the lanthanum rhodium platinum phosphide La2RhPtP2 [P3m1] was studied in mBEEF, where its DOS near EF (about ±0.4 eV) equals 0.414 states/eV per atom.
Within hybrid DFT (HSE06), a Se_{S}⁰ center (site 5 of 5) in MgZn5S5Se [P3m1] (supercell size: 48 atoms, reference: pure elements) is found to have a defect formation enthalpy ΔHf of 0.23 eV.
Within DFT (r2SCAN), a P_{N} center in potassium nitride K3N [P63/mcm] (16.7% P-doped) is found to have a lattice constant a of 7.576 Å, a lattice constant c of 7.655 Å, a mean dopant-site bond length (CN = 6) of 3.133 Å and a volumetric strain based on volume per atom of 1.490 %.
Cd5SeS2Te2 [Cm] was studied in Stillinger-Weber (force field), where its bulk modulus B equals 51 GPa.
Mg2Zn6Se3STe4 [Fmm2] was studied in hybrid DFT (HSE06), where its volume equals 26.4 Å^3/atom.
Within DFT (r2SCAN), a neutral Pd vacancy in PdNi3B2 [Fmm2] (36-atom cell) is found to have a mean outward NN displacement Δr around the defect of -0.092 Å and a largest displacement of a host atom of 0.262 Å.
LaNi2GeN [C2/c] was studied in DFT (r2SCAN), where its lattice constant a equals 3.681 Å, its unit-cell edge length b equals 11.35 Å and its lattice constant c equals 6.987 Å.
MnFe2CoPt2 [P4mm] was studied in DFT (PBEsol) (remark: doubtful), where its lattice constant a equals 2.612 Å, its lattice constant c equals 10.81 Å, its ρ equals 13.87 g/cm^3, its average distance from each atom to its closest neighbor equals 2.525 Å and its shortest interatomic distance d_min equals 2.412 Å.